Formula, Symmetry, Theory, Formation energy per atom [eV per atom]
rubidium tetrachlorocadmate (Rb2CdCl4), "I4/mmm, tetragonal", r²SCAN+rVV10, -1.95
calcium-intercalated graphite (CaC6), -, r2SCAN, -0.06